gas-phase reaction As(SiH3)Cl2 → AsCl2 + SiH3 / a collision-limit estimate on r²SCAN-D4//PBE0-D3(BJ) (remark: not checked against measurements) / log10 of an upper bound on the high-pressure rate constant in s⁻¹ at 200 °C -6.1 / log10 of an upper bound on the high-pressure rate constant in s⁻¹ at 300 °C -1.9 / log10 of an upper bound on the high-pressure rate constant in s⁻¹ at 400 °C 1.0
2H-stacked WS2 (P63/mmc) in which vanadium substitutes for 4.17% of the tungsten atoms (impurity density 7.7×10²⁰ cm⁻³), layered bulk, periodic dopants (q = 0), undoped r2SCAN+rVV10 cell, w/o SOC / TASK on r²SCAN+rVV10 geometries (remark: not checked against measurements) / doping-induced valence band edge shift (aligned at the host cores) 0.105 eV / spectral weight retained by the valence band edge 96 % / V contribution to the valence band maximum 7.9 % / ΔE_CBM (doped minus undoped, host cores aligned) 0.033 eV / CBM spectral weight 97 % / V share of the CB edge 6.2 %
amorphous SiO2 slab bearing 4.1 OH per square nanometer of surface, band of the O-H stretch of hydrogen-bonded OH bonded to Si (the 2nd highest in wavenumber of 3 such; one mode per cell) at the reacting site after the step O-H* + SiMe2(NMe2)2 → O-SiMe(NMe2)2* + CH4, cell area 1.5 nm² / rev-vdW-DF2 (remark: one small patch, and a learned potential made the glass; the product may have lower forms) / avg. bond length (stretching bonds) 0.997 angstrom
a rearranged form of amorphous Al2O3 with OH, after adsorbing 3.6 HCl per nm², 1.11 nm² cell / r²SCAN+rVV10 (remark: a rebuilt layer, which a real surface needn't reach; one patch of a glass that a learned potential made) / mean net atomic charge (Bader) before modification, surface Al that gains 1 added Cl neighbours 2.58 e / mean QTAIM (Bader) atomic charge of surface Al in the modified surface, 1 added Cl attached 2.57 e / dbb(Al–O), mean over intact back bonds, before modification, surface Al bonded to 1 added Cl 1.838 angstrom / mean interatomic distance along intact Al–O back bonds in the modified surface, for surface Al binding 1 added Cl 1.831 angstrom
a shorted capacitor of wurtzite Al0.75Sc0.25N (0001) between Si-ended NiSi2(111) electrodes, 8 cation planes thick, ordered alloy with zigzag chains of the rarer cation, fluorite-type NiSi2 strained to fit the film, abrupt single-domain model / r²SCAN+rVV10 (remark: not checked against measurements) / bulk-normalized out-of-plane polarization at the film's midplane 99 %
reaction Mo((CH3)3CN)2(N(CH3)2)2* → Mo((CH3)3CN)2(N(CH3)2)* + N(CH3)2* on Si-terminated tetragonal MoSi2(112) precovered with 15.7 Si per nm², surface cell area 1.65 nm² / r²SCAN+rVV10//rev-vdW-DF2 (remark: the same calculation in rev-vdW-DF2 missed its lab check on clean surfaces' barriers; the surface itself rearranges; the layer rearranges into a lower form than its reference; the search may have missed a lower arrangement of the layer; the layer is metastable) / Ea from the adsorbed reactant 0.48 eV / transition-state energy referenced to the vapor-phase reactant -2.86 eV
a-InGaZnO (In:Ga:Zn = 1:3:6), O atom (bonded to 2 Ga and 2 Zn; 2.52 Å from the defect) at interstitial H (charge -1; as H on metal; nearest metals Ga at 1.6 Å, Zn at 1.9 Å, Ga at 2.5 Å, Zn at 3.2 Å and Zn at 3.5 Å) / LAK on r²SCAN geometries (remark: such values missed their lab check; a learned potential made the glass; usually not the lowest form at this charge) / ¹⁷O C_Q -2.29 MHz
HfO2 in the monoclinic P21/c structure with 1.56% O-site vacancies, uncompensated, clamping: polar-phase (001) plane at +2% biaxial strain, orientation: lowest in energy for this phase, cell: Hf32O63 / HSE06 on r²SCAN+rVV10 geometries (remark: not checked against measurements) / energy difference from the polar Pca2_1 film, E − E_film(Pca2_1) -89.2 meV per formula unit
gas-phase reaction cyclo[CH(CH3)CH2CH2CH2CH2CH2] → cyclo[CH(CH3)CH2CH2CH2CHCH] + H2 / r²SCAN+rVV10//PBE0-D3(BJ) (remark: not checked against measurements) / enthalpy of reaction at 298 K 125.5 kJ/mol
clean Si(001)-2×1, strained by +1.5% in its plane, reaction P (second layer) + Si (top layer) → P (top layer) + Si (second layer) (direct exchange between the top two layers; the two bonded atoms swap places directly, with no adatom or vacancy to help), 2.44 nm² cell / RPBE//r²SCAN+rVV10 (remark: not checked against measurements; a bare dimer is flat rather than buckled in some state; on this stretched face a flat dimer may be lower) / energy of the products relative to the reactants -0.60 eV
Al2O3 on (0001)-oriented Al0.25Ga0.75N, O atom (bonded to 3 Al at 1.76 to 1.93 Å; 4.4 Å from the defect's centre; 1.4 Å into the amorphous Al2O3 from the interface at the N face (000-1) of Al0.25Ga0.75N) at an O vacancy (charge +2; 1.1 Å into the amorphous Al2O3 from the interface at the N face (000-1) of Al0.25Ga0.75N) in a stack / r²SCAN ΔSCF on HSE06 geometries (remark: atoms' shifts narrowly missed their lab check; one small model of the interface; the glass has partly ordered; includes a wider rearrangement of the stack; not converged with the cell's size) / ΔBE (O 1s, same atom, with defect minus without) 1.60 eV
otherwise H-passivated Si(001)-(2×1) surface, band of the Ge-H stretch of GeH2 bonded to two Si (the lower in wavenumber of 2 such; one mode per cell) at the reacting site before the step Cl* + H* → HCl(g) (with one atom from each of two neighbouring top atoms that aren't dimerised (GeH-Cl and GeH-H); each site atom also has an outer H), cell area 2.4 nm² / r²SCAN+rVV10 / harmonic wavenumber 2082 cm^-1 / anharmonic vibrational frequency in the Morse approximation 2003 cm^-1 / ν̃_harm with H replaced by ²H 1481 cm^-1
Ru(acac)2(CO) adsorbed on Al-terminated RuAl(100), acac: acetylacetonate / rev-vdW-DF2 (remark: some starts fell apart, so it may be short-lived) / shortest Ru–Al bond length between adsorbate and surface 2.45 angstrom / shortest O–Al bond length between adsorbate and surface 1.79 angstrom / shortest C–Al bond length between adsorbate and surface 2.54 angstrom / longest Ru–C bond in the adsorbed species 2.34 angstrom / maximum C-C bond length within the adsorbate 1.52 angstrom / longest C–O bond in the adsorbed species 1.34 angstrom
Σ3 (110)/(114)[1-10] asymmetric tilt grain boundary of CsCl-structured RhAl / r²SCAN + Landauer transport (remark: this method missed its lab check on pure metals' clean boundaries) / RA product 4.26 fΩ m² / mean probability of electron backscattering into the (110) grain for incidence from that grain 63.2 % / mean probability of electron backscattering into the (114) grain for incidence from that grain 66.3 % / specific Landauer conductance (per unit area) 0.1520 ×10¹⁵ S/m²
gas-phase reaction Ti(OH)(OMe)3 → Ti(OH)(OMe)2 + OMe / ωB97M-V//PBE0-D3(BJ) (remark: not checked against measurements; unsure, as CCSD(T) disagrees) / bond dissociation enthalpy (BDE) at 298 K 371.3 kJ/mol / ΔrG (298 K, 1 bar) 319 kJ/mol / ΔrG (500 K, 1 bar) 281 kJ/mol / ΔrG (700 K, 1 bar) 242 kJ/mol
4H-CSi in P63mc, No. 186, palladium replacing carbon (Pd_C), polytype 4H, site C_h, q = +2, N_def = 1E20 cm^-3, carrier scattering excluded, direction-averaged / HSE06 (partly with r²SCAN force constants) + T-matrix and Boltzmann transport (remark: the same calculation in r2SCAN missed its lab check on dopants that give free carriers; the defect's scattering is probably a little low; from a small supercell, whose images affect the defect strongly) / lattice thermal conductivity at 300 K with a boundary scattering length of 20 nm 25.6 W/mK / lattice thermal conductivity at 300 K with a boundary scattering length of 100 nm 57.7 W/mK / lattice thermal conductivity at 300 K with a boundary scattering length of 1000 nm 108 W/mK
structurally distorted (100)-oriented cubic TaN with a bare surface, reacted HCOOH (split into CHO2 (on Ta) and H (on N)), 0.65 nm⁻² coverage / r²SCAN on r²SCAN+rVV10 geometries (remark: the thin slab distorts; the surface is metastable, as it has a lower form; other products may be lower) / adsorbate-modified work function 3.04 eV
a-InGaZnO (In:Ga:Zn = 4:2:3), O atom (bonded to 1 Ga and 3 Zn; 3.86 Å from the defect) at an O vacancy (charge +2; the missing O was bonded to 2 In, 1 Ga and 1 Zn; nearest metals Zn at 2.0 Å, In at 2.2 Å, Ga at 2.3 Å, In at 2.6 Å and Zn at 3.1 Å) / DFT (r2SCAN) (remark: not checked against measurements; a learned potential made the glass; without the cell's charged background, about 0.2 eV higher per unit of positive charge; with the core hole its sign may differ) / initial-state O 1s core-level shift (CLS) from the mean O binding energy in the defect-free film -0.16 eV / O 1s binding energy shift without final-state effects, relative to the same atom in the absence of the defect 0.08 eV
amorphous In-Ga-Zn oxide (In:Ga:Zn = 2:3:1), Zn atom (bonded to 4 O; 3.45 Å from the defect) at an O vacancy (charge +2; the missing O was bonded to 2 Ga and 1 Zn; nearest metals Zn at 1.6 Å, Ga at 2.4 Å, Ga at 2.7 Å, Zn at 3.5 Å and Ga at 3.5 Å) / LAK on r²SCAN geometries (remark: such values missed their lab check; a learned potential made the glass; the sign means little, as η is near 1) / C_Q(⁶⁷Zn) 22.7 MHz
bare W(110), reaction MoCl5 → MoCl5* (between the inhibitors) at a full inhibitor layer of hexanethiol (bound by HexSH → C6H13S* + ½ H2; 6.1 per nm²), less one molecule per cell,, 1.48 nm² cell, gas at 10 Pa / transition-state theory on rev-vdW-DF2//r²SCAN+rVV10 (remark: not checked against measurements; each molecule is taken to wait as the bound ion; from a constrained structure, not a true saddle; the inhibitors move aside, over an unknown barrier; the reference layer relaxed to a lower form; the top may be a constrained point on the way into the layer; with estimated vibrations) / lg(k_rev/s⁻¹), T = 400 °C -12.2 / log10 of the probability of reaction per gas-surface collision at 400 °C -5.9
bare Ru(0001), reaction Ru(chd)(CO)3 → Ru(chd)(CO)2* + CO* (Ru(chd)(CO)3 = tricarbonyl(1,3-cyclohexadiene)ruthenium) at a full inhibitor layer of butanethiol (bound by BuSH → C4H9S* + ½ H2; 5.7 per nm²), less one molecule per cell,, 1.57 nm² cell / r²SCAN+rVV10 (remark: not checked against measurements; other bonds change too; the inhibitors move aside, over an unknown barrier) / energy of the adsorbed products relative to the separated reactants -1.44 eV
*CHNH2 → *CNH2 + *H on the Al/Co-terminated CoAl(110) facet / rev-vdW-DF2 (remark: this method missed its lab check; the saddle is mainly another motion than the bond's breaking) / Ea from the adsorbed reactant 0.20 eV
aqueous cleavage of the Si-H bond of Si(SiH3)(CH3)(OH)-H (a cluster model of silicon with carbon) by HF2⁻, microsolvated by 3 extra waters, 1 mol/L etchant, associative route / ωB97M-V/SMD//B3LYP-D4 (remark: this method missed its lab check) / electronic part (gas phase) of the Gibbs activation barrier at 25 °C -60.0 kJ/mol / continuum solvation contribution to the Gibbs energy of activation at 25 °C 65.7 kJ/mol / ZPE contribution to ΔG‡ at 25 °C 2.6 kJ/mol / ΔH‡_thermal (25 °C, excl. ZPE) 0.4 kJ/mol / entropic component of the activation free energy (−TΔS, 25 °C) 51.4 kJ/mol
SiHCl3 on AlN(0001) with 75% of top Al sites capped by NH2 and 25% by NH3, molecularly adsorbed at 1.00 per nm² / ωB97M-V//r²SCAN+rVV10 (remark: not checked against measurements; the slab has an unscreened polarization field) / adsorption energy, defined as E(adsorbate/surface) − E(surface) − E(free adsorbate) -0.43 eV
HI adsorbed on Mo(111) / rev-vdW-DF2 (remark: this method missed its lab check) / energy of adsorption (negative = exothermic) -0.80 eV
gas-phase ligand exchange Rh(acac)3 + BH3 → RhH(acac)2 + BH2OC(CH3)(CHC(CH3)(O)), acac: acetylacetonate / transition-state theory with Eckart tunneling on ωB97M-V//ωB97X-D3(BJ) (remark: not checked against measurements; overstated, as the saddle lies below the reactants) / log₁₀ reaction probability per collision (100 °C, high-pressure limit) -5.4 / log₁₀ reaction probability per collision (200 °C, high-pressure limit) -5.2 / log₁₀ reaction probability per collision (300 °C, high-pressure limit) -5.0 / log₁₀ reaction probability per collision (400 °C, high-pressure limit) -4.9
gaseous IrMe2⁺, triplet, cation of: dimethyliridium / ωB97M-V//ωB97X-D3(BJ) (remark: the singlet is spin-contaminated, so the true gap is probably about twice this) / ΔE(triplet → singlet) excluding zero-point energy 0.23 eV
thermally driven atomic layer deposition of TiSi2 on TiSi2(111) (C54 phase, Si termination) with the TiF4 half-cycle followed by the Si2H6 half-cycle, doses: 10 Pa for 2 s then 100 Pa for 10 s, with 5 s purges / a mean-field microkinetic model on RPBE//rev-vdW-DF2 (worse than guessing on published processes) (remark: this model missed its lab check; some by-products' volatility is assumed; saturation is unsure, as dense layers rebuild the surface; no growth of TiSi2; that may be false, as this functional puts deposition too far uphill) / net GPC (Si, 400 °C) 0.00 atoms/nm² / net GPC (Ti, 400 °C) 0.00 atoms/nm²
the gas-phase ion-pair formation e⁻ + ZrF4(py) → ZrF4⁻ + pyridine⁺ + e⁻, py: pyridine / PBE0-D3(BJ)//ωB97X-D3(BJ) (remark: not checked against measurements) / thermodynamic threshold (T = 0 K) 9.40 eV
H2O adsorbed on hydroxylated hexagonal La2O3(0001), with 10.0 OH per nm², coverage 0.83 per nm², intact / r²SCAN+rVV10 (remark: one of several forms of this termination; the surface is metastable, as it has a lower form) / slab deformation energy 0.28 eV / adsorbate contribution to the deformation energy 0.28 eV / interaction energy between the deformed adsorbate and the deformed surface -1.52 eV / non-local van der Waals contribution to the adsorption energy -0.12 eV / adsorption-induced change in zero-point energy 0.05 eV / ω_max of the adsorbate (harmonic) 3856 cm^-1
CHCN adsorbed on Si-terminated NiSi2(111) / RPBE//rev-vdW-DF2 (remark: the same calculation in rev-vdW-DF2 missed its lab check) / ΔEf (vs. CH4(g), NH3(g), H2(g)) 4.29 eV
amorphous InGaZnO4 generated with a cooling rate of 270 K/ps, Zn atom (bonded to 4 O; 2.83 Å from the defect) at an O vacancy (charge 0; the missing O was bonded to 1 In, 1 Ga and 2 Zn; nearest metals In at 1.6 Å, Zn at 1.8 Å, Ga at 2.3 Å, Zn at 2.8 Å and Ga at 3.4 Å) / HSE06 on r²SCAN geometries (remark: such values missed their lab check; a learned potential made the glass) / C_Q(⁶⁷Zn) 22.0 MHz